DFT results

* amorphous InGaZnO4 generated with a cooling rate of 3 K/ps, O atom (bonded to 2 In, 1 Ga and 1 Zn; 3.87 Å from the defect) at an O vacancy (charge +2; the missing O was bonded to 1 In, 1 Ga and 2 Zn; nearest metals Zn at 2.2 Å, In at 2.5 Å, Ga at 2.7 Å, Zn at 3.0 Å and In at 3.5 Å): HSE06 on r2SCAN geometries (remark: such values missed their lab check; a learned potential made the glass; includes a lasting rearrangement of the glass) quadrupole coupling C_Q of ¹⁷O -1.88 MHz
* α-quartz SiO2(0001) surface bearing 9.7 geminal silanols per nm², with 6.3 OH per nm² then replaced by F, removal of one surface atom as SiF4(g), periodic surface cell, 1.44 nm² in area: RPBE//r2SCAN+rVV10 (remark: not checked against measurements; an upper bound) removal energy (at the easiest site found, with any ligands taken from the surface) 1.97 eV